When As2P2Sc5 (Cmce, #64) is calculated with r2SCAN meta-GGA, the bulk modulus B_0 is 92 GPa.
We ran r2SCAN + spin-orbit coupling on C22H26O6S (Amm2, #38) and found that its r2SCAN+SOC band gap is 3.14 eV.
When Sr3Au4Zn4 (Immm) is calculated with r2SCAN meta-GGA, the luminous transmittance T_lum for a 10 nm thin film is 36 %, the hyperbolic bandwidth is 0.00 eV and the mean interband ε″ (800–2500 nm) is 36.
We ran HSE06 hybrid DFT on sarcopside-type Ni3O8P2 and found that its largest unsigned sphere-projected magnetic moment among nickel sites is 1.73 μ_B.
When V2PtC (R-3m) is calculated with r2SCAN meta-GGA, the interband contribution to ε_2 at 3 eV is 18 and the interband contribution to ε_2 at 5 eV is 12.
When InIrLa5 (P4/mmm, #123) is calculated with r2SCAN meta-GGA, the mean Bader effective charge Q_B of La is 0.87 e, the mean Bader effective charge Q_B of Ir is -2.44 e and the mean Bader effective charge Q_B of In is -1.90 e.
We ran r2SCAN meta-GGA on Zr2PdAl3 (P63/mmc) and found that its CIELAB lightness L* is 78, its CIE 1976 a* coordinate is -1, its yellowness (b*) is 5 and its CIELAB chroma C* is 6.
When GaSe2Te (Pm, #6) is calculated with r2SCAN+rVV10 shifted to the HSE06 gap, the calculated onset energy in excess of the band gap E_g is 0.26 eV, the direct-transition absorption onset at α = 10 × 10⁴ cm⁻¹ is 2.31 eV, the linear absorption coefficient (direct transitions, 589 nm) is 1.8 per μm and the photovoltaic efficiency limit of a 0.5 μm film from direct optical transitions is 22.0 %.
When the 121Sb Mössbauer resonance in Cu2SbSe3 (C2/m, #12) is calculated with r2SCAN+rVV10, the chemical isomer shift of antimony with respect to InSb is -6.11 mm/s, the electric quadrupole interaction parameter eQV_zz for antimony is 1.96 mm/s, the Sb-site V_zz is -4.47 ×10²¹ V/m² and the EFG asymmetry parameter η at the Sb site is 0.42.
We ran r2SCAN meta-GGA on Na2O6PV (P2_1/c, #14) and found that its elastic constant C44 is 16.4 GPa, its elastic constant C55 is 16.9 GPa, its elastic constant C66 is 18.0 GPa, its elastic constant C15 is -8.7 GPa, its elastic constant C25 is 1.3 GPa and its elastic constant C35 is -1.2 GPa.
When HfRh4Zr3 (P4/mmm, #123) is calculated with r2SCAN meta-GGA, the unscreened plasma energy of the conduction electrons is 6.33 eV, the minimum principal-axis bare plasma energy ħω_p,min is 5.99 eV, the ħω of the lowest plasmon is 11.61 eV, the quasi-static Q_LSPR (−ε_1/ε_2) at 633 nm is 0.31, the solar energy absorption of an opaque layer is 39 % and the luminous transmittance T_lum for a 10 nm thin film is 45 %.
When CrMoPt6 (P4/mmm, #123) is calculated with r2SCAN meta-GGA, the maximum ρλ over the transport axes is 22.9 ×10⁻¹⁶ Ω m² and the charge-current spin polarization P_j is 40 %.
We ran r2SCAN meta-GGA on Ca2Ir2Ga3Al (Cm) and found that its ratio of absorption cross-section to particle volume for a small sphere suspended in water at wavelengths of 400 to 700 nm is 23 μm²/μm³ and its ratio of absorption cross-section to particle volume for a small sphere suspended in water at wavelengths of 700 to 1350 nm is 5.9 μm²/μm³.
When NbMn3Ga2C2 (P3m1) is calculated with r2SCAN meta-GGA, the d_NN(Mn–C) is 2.01 Å, the d_NN(Nb–C) is 2.15 Å and the d_NN(Mn–Ga) is 2.66 Å.
We ran r2SCAN+rVV10 on As2Ba2Sn (P2_1/c, #14) and found that its conduction-band density-of-states effective mass is 1.7 m₀, its effective density of states in the conduction band at room temperature is 5.6e+19 per cm³, its ΔE to next CB is 0.05 eV, its hole effective mass m_p* is 1.2 m₀, its hole density-of-states effective mass is 1.8 m₀ and its N_V (300 K) is 5.9e+19 per cm³.
We ran r2SCAN+U on CsMo2O13P3 (P2/c, #13) and found that its elastic constant C44 is 53.9 GPa, its elastic constant C55 is 19.9 GPa, its elastic constant C66 is 6.0 GPa, its elastic constant C15 is -9.2 GPa, its elastic constant C25 is -9.1 GPa and its elastic constant C35 is -18.6 GPa.